DFT results

With HSE06, we obtain for HgGaAlTeSe3 in P1 (remark: doubtful: it includes the strain energy of another functional's geometry) an excess enthalpy over a mechanical mixture of I-4 HgGaAlTe4 and I-4 HgGaAlSe4 of 7.413 meV/atom.